DFT results

ωB97M-V/SMD//B3LYP-D4 run on neutral In–P bond hydrolysis in In(OH)2(H2O)–PH2 (InP cluster model) in water, no extra explicit waters, [etchant] = 1 mol/L, by hydrolysis (remark: this method missed its lab check; the metal has fewer neighbors than in many solids, so may react far more easily than its film; the metal may hold too few waters; ωB97M-V's barriers on metals are below measured ones) finished: gas-phase electronic energy term in the Gibbs free energy barrier ΔG‡ at 25 °C = 68.0 kJ mol⁻¹, ΔΔG‡_solv (continuum model, 25 °C) = 17.7 kJ mol⁻¹, ΔZPE term of the free-energy barrier ΔG‡ at 25 °C = -4.5 kJ mol⁻¹, thermal enthalpy contribution to the Gibbs free energy of activation at 25 °C = -5.4 kJ mol⁻¹, −TΔS‡ at 25 °C = 34.1 kJ mol⁻¹
ωB97M-V//r2SCAN+rVV10 run on F-covered monoclinic ZrO2(-111), 18.0 F atoms/nm², ligand transfer F* + SiBr4 → Br* + SiFBr3, which hands Br to a top Zr atom (originally bonded to 5 F and 3 O), A = 1.33 nm² per surface cell (remark: not checked against measurements; the starting site has a lower form; the surface is metastable, as it has a lower form) finished: adsorption energy of the unreacted molecule (negative = exothermic) = -0.56 eV, energy of the adsorbed products relative to the separated reactants, before desorption = -0.27 eV, energy of reaction from isolated reactants to desorbed products, with the surface in its most stable structure found = -0.11 eV
PBEsol on rescaled r2SCAN geometries run on molybdenum phosphide (P-6m2), unsupported 1.13-nm-thick nanosheet with (11-20) faces, made, slab of 7 atomic layers, ordered O adlayer (5.6 atoms/nm²) on the top surface, 300 K, transport along [1-100] (remark: not checked against measurements; functionals differ widely on its moments) finished: conductance per unit width in the ballistic limit = 3.57 G₀/nm, ballistic conductance normalised to cross-sectional area = 0.246 ×10¹⁵ S/m², ratio of ballistic conductance per cross-sectional area to that of the bulk = 0.397, relative conductivity σ/σ_bulk (constant-τ approximation, same τ for both) = 0.153
HSE06 on r2SCAN+rVV10 geometries run on polar orthorhombic (Pca21) Hf0.5Zr0.5O2 with Sr on 3.12% of the cation sites and compensating vacancies on 1.56% of the O sites, (111) film, 0% biaxial strain, one Zr16Hf15SrO63 SQS, lowest-barrier unconstrained switching path found, 32 f.u. (remark: not checked against measurements) finished: energy barrier for polarization reversal = 44.0 meV per formula unit
PBEsol on r2SCAN geometries run on titanium aluminum carbide (Ti2AlC) (P63/mmc), vacancy-assisted indium migration, on the Al sublattice, in a pair with one Al vacancy (remark: not checked against measurements) finished: solute–vacancy binding energy (positive = attractive) = 0.11 eV
r2SCAN+rVV10 run on pristine W(110), Cl atom (bonded to 3 W of the surface) of the adsorbed product of the step BCl3 → BCl2* + Cl*, surface coverage 0.88 nm⁻² (remark: the product may have lower forms) finished: shortest Cl–W_surf bond distance = 2.48 Å, maximum Cl–W bond distance to the substrate = 2.57 Å, z − z(top heavy atom of the adsorbate-free surface) = 1.9 Å
LC-ωPBE-D3(BJ)/SMD//B3LYP-D4 with no outer waters run on complexation equilibrium [Ge(H2O)4]²⁺ + H2PO4⁻ ⇌ [Ge(H2PO4)(H2O)3]⁺ + H2O in water, ligand, in any protonation state: phosphate (remark: the same calculation in ωB97M-V/SMD missed its lab check; the method's mean absolute error on like measurements is 10.4 log units) finished: log10 K_assoc at T = 25 °C = 13.3
r2SCAN-D4/SMD//B3LYP-D4 run on aqueous W-O scission with HF as the etching species (WO2(OH)-OWO2OH cluster for WO3), 2 addl. explicit H2O, 1 M etchant, alt. path (not lowest found), ligand association at the metal first (remark: this method missed its lab check; the vibrations don't confirm a saddle; the metal has fewer neighbors than in many solids, so may react far more easily than its film; the metal may hold too few waters; ωB97M-V's barriers on metals are below measured ones; forms with a further bridge, which can be much lower, were left out) finished: Gibbs free energy barrier at 25 °C (largest rise from the reactants or any preceding minimum) = 48.0 kJ mol⁻¹